BaPbSe2 (space group P6_3/mmc, #194) was studied in HSE12+SOC, where its electron effective mass equals 0.25 m_0.
MgCdHg2Te4 (space group I-42m, #121) was studied in r2SCAN, where its electron effective mass equals 0.07 m_0.
Mg2ZrSO3 (space group Cm) was studied in PBEsol, where its electron effective mass equals 0.57 m_0.
Within GAM, Sc2InY3N6 (space group P-3m1) is found to have an electron effective mass of 0.33 m_0.